{"formula": "Sc6Fe2Ir", "sg": "Immm", "xc": "r²SCAN", "highest spin moment in any atom-centred sphere [Bohr magnetons]": 2.24}
{"formula": "Cs2TcBr6", "sg": "Fm-3m", "xc": "r2SCAN+rVV10", "highest spin moment in any atom-centred sphere [Bohr magnetons]": 2.21}
{"formula": "Cs3SrNi2F9", "sg": "P-3m1", "xc": "r2SCAN+U", "highest spin moment in any atom-centred sphere [Bohr magnetons]": 1.75}
{"formula": "Gd4Co3Ga16", "sg": "P4/mmm", "xc": "r²SCAN", "highest spin moment in any atom-centred sphere [Bohr magnetons]": 7.09, "average spin splitting in the highest 1 eV of occupied states [eV]": 0.046, "avg. spin splitting (CBM to CBM + 1 eV) [eV]": 0.054, "highest degree of spin polarisation of an electric current [%]": 9, "relative energy of the lowest-lying non-altermagnetic spin structure (lowest altermagnet taken as zero) [meV per magnetic atom]": 0.5}
{"formula": "Ni3Rh3Se8", "sg": "R-3m", "xc": "r²SCAN", "highest spin moment in any atom-centred sphere [Bohr magnetons]": 0.39}
{"formula": "Ti2CrGa", "sg": "P4/mmm", "xc": "r²SCAN", "highest spin moment in any atom-centred sphere [Bohr magnetons]": 1.10}
{"formula": "TiTa2O6", "sg": "P42/mnm", "xc": "r2SCAN+U", "highest spin moment in any atom-centred sphere [Bohr magnetons]": 1.15, "relative energy of the lowest-lying non-altermagnetic spin structure (lowest altermagnet taken as zero) [meV per magnetic atom]": -21}
{"formula": "Zr5Mn4Zn", "sg": "P4/mmm", "xc": "r²SCAN", "highest spin moment in any atom-centred sphere [Bohr magnetons]": 3.70}